- trifluoroacetylacetone (enol) adsorbed on bare Rh(111), molecular adsorption, coverage 1.01 nm⁻²: vdW-DF2 shortest bond from adsorbate C to surface Rh 2.21 Å